First-principles data

monoclinic diarsenic triselenide, Bi incorporated on the Se sublattice (BiSe) (site 2 of 3), 1 in 24 by TM -> total magnetic moment per cell 1 Bohr magnetons, highest spin moment of any atom 0.349 Bohr magnetons
HfZrZn4 (F-43m), Ga substituting for Zn, 1 in 16 by PBEsol -> electronic density of states near the Fermi level (within about 0.4 eV) 0.915 states/eV per atom
ZrScP2(11-20) slab (R-3m, No. 166), 3.7 Å film by HSE06 -> workfunction 3.6 eV
VWPd4 (P4/mmm) by PBEsol -> lowest q = 0 optical phonon frequency ν_opt (minus sign if imaginary) 69.69 1/cm
Pt2Si (P-62m), Al substituting for Pt (11-fold site), 5.56% Al by vdW-DF-cx -> electronic density of states near the Fermi level (within about 0.4 eV) 0.198 states/eV per atom
PdV2Te6 (C2/m), sheet, 2 layers by r2SCAN+rVV10 -> magnetic moment per atom 0.4 μ_B/atom
FeSrO6I (P312, No. 149), Cl incorporated on the I sublattice (ClI), 1 in 6 by PBEsol+U (remark: not the ground state) -> total magnetic moment per cell 30 Bohr magnetons, highest spin moment of any atom 4.198 Bohr magnetons
Y2Sb(010) slab (Pnma, No. 62), 8.6 Å film by r²SCAN -> surface energy σ 1.1 J m⁻²
GaIn5Y6(100) slab (Cmmm, No. 65), 7.8 Å film by HSEsol (remark: doubtful: it includes the strain energy of another functional's geometry) -> surface energy σ 1.1 J m⁻²
Co4CaAs2, (100)-oriented film, about 14 Å thick (on the ordered crystal's own axes) by PBEsol+DMFT -> max. long-lived d moment (PM state) 0.855 Bohr magnetons, largest instantaneous d-shell moment m_inst 1.582 Bohr magnetons, quasiparticle mass enhancement 1/Z 1.804
Ga2InAsSb2 (P3m1, No. 156), Se incorporated on the Sb sublattice (SeSb) (next to 1 Ga and 3 In), 1 in 8 by LDA -> electronic density of states near the Fermi level (within about 0.4 eV) 0.155 states/eV per atom
AgPdMgSr (R3m, No. 160), Ni incorporated on the Pd sublattice (NiPd), 1 in 8 by PBEsol -> electronic density of states near the Fermi level (within about 0.4 eV) 0.405 states/eV per atom